Simulation summary

K1 Po2 Zn2 (space group P$\bar{1}$, no. 2) by r²SCAN => formation energy -0.47 eV per atom
O5 Sc1 Y1 Zr1 (space group P2$_{1}$/c, no. 14) by r²SCAN => theoretical band gap 4.46 eV
Mg1 O2 V1 (space group I4$_{1}$/amd, no. 141) by r²SCAN+U => density 4.58 g/cm³, energy above competing phases 9 meV/atom
Bi2ZrO5 (space group Fdd2) by r²SCAN+rVV10 => theoretical band gap 2.26 eV
O2 S1 Zn3 (space group Cmc2$_{1}$, no. 36) by r²SCAN+rVV10 => net magnetic moment 0.00 μB per atom
Cu3 F1 S1 (space group Amm2, no. 38) by r²SCAN+rVV10 => volume 16.3 Å³ per atom
Br6 Cd1 Sn1 (space group R$\bar{3}$, no. 148) by HSE => theoretical least direct gap 1.96 eV, theoretical band gap with spin-orbit coupling 1.84 eV
MgAlAsTe (space group R3m) by r²SCAN+rVV10 => net magnetic moment 0.00 μB per atom
Cr2 O6 Re1 Sr1 (space group R$\bar{3}$, no. 148) by r²SCAN+U (remark: the magnetic order is undecided) => net magnetic moment 0.30 μB per atom
Bi4 Ge1 Hg2 (space group I4/mmm, no. 139) by r²SCAN+rVV10 => theoretical band gap 0.00 eV
In2 N5 Sc3 (space group R$\bar{3}$m, no. 166) by r²SCAN => density 6.08 g/cm³, energy above competing phases 97 meV/atom, cohesive energy 5.33 eV/atom
Li1 Mn1 P1 (space group R$\bar{3}$m, no. 166) by r²SCAN => bulk modulus 54 GPa
F3 Fe1 (space group P6/mmm, no. 191) by r²SCAN, by a search for non-collinear orders => net moment with spins free to turn 0.00 μB per formula unit
F6 Fe1 Mo1 (space group Pmn2$_{1}$, no. 31) by r²SCAN+U => shear modulus 27 GPa, Young's modulus 62 GPa
Cr2Ru2O11 (space group R-3c) by r²SCAN+U+rVV10 => formation energy -1.29 eV per atom
BaLa2Se4 (space group I-42d), (321) surface by r²SCAN => surface energy 0.58 J/m²
SrMn2N2 (space group I4/mmm) by r²SCAN => formation energy -0.64 eV per atom
Co1 Cr1 H2 O4 (space group R$\bar{3}$m, no. 166) by r²SCAN+U => volume 8.0 Å³ per atom
Ga2 S4 Zn1 (space group I$\bar{4}$2d, no. 122) by HSE => theoretical band gap 2.90 eV
Ca1 Cu3 O4 (space group P4/mmm, no. 123) by r²SCAN+U => formation energy -1.38 eV per atom
Ga3 La1 O3 (space group P$\bar{3}$, no. 147) by r²SCAN => net magnetic moment 0.00 μB per atom
As1 Bi1 (space group R$\bar{3}$m, no. 166) by r²SCAN+rVV10 => shear modulus 21 GPa, Young's modulus 53 GPa
Co1 Fe1 Ir1 Pt1 (space group P4mm, no. 99) by r²SCAN => net magnetic moment 0.00 μB per atom
Cd3InCr8AsSe3S12 (space group P1) by HSE => theoretical least direct gap 1.42 eV